DFT results

bare anatase TiO2(101), recoil ejection of O from the surface, kick along the outward normal to the O atom, which has 2 O-Ti bonds to the surface and is outermost, 1.16 nm² cell at 0 K, one trajectory after a recoil of 9.947 eV; r2SCAN molecular dynamics; magnetic moment within the O's atomic spheres (at 5.09 fs): 0.00 μB; magnetic moment within the O's atomic spheres (at 11.2 fs): 0.59 μB; magnetic moment within the O's atomic spheres (at 18.98 fs): 0.89 μB; magnetic moment within the O's atomic spheres (at 26.69 fs): 1.08 μB; magnetic moment within the O's atomic spheres (at 37.64 fs): 1.20 μB; magnetic moment within the O's atomic spheres (at 52.86 fs): 1.30 μB
Ru(0001), with a quarter layer of O in hcp hollows (2×2), recoil ejection of O from the surface, kick 25° from the outward normal at a random open azimuth to the O atom, which has 3 O-Ru bonds to the surface and is outermost, 1.01 nm² cell at 0 K, one trajectory after a recoil of 7.612 eV; r2SCAN molecular dynamics; magnetic moment within the O's atomic spheres (at 6.8 fs): 0.00 μB; magnetic moment within the O's atomic spheres (at 13.69 fs): 0.66 μB; magnetic moment within the O's atomic spheres (at 25.16 fs): 1.15 μB; magnetic moment within the O's atomic spheres (at 38.81 fs): 1.33 μB; magnetic moment within the O's atomic spheres (at 59.79 fs): 1.43 μB